ordered CdS$_{0.5}$Se$_{0.5}$(100) slab (Pmmn), 7.8 Å film; HSE06 hybrid DFT (remark: doubtful: it includes the strain energy of another functional's geometry); γ$_{surf}$: 0.51 J m-2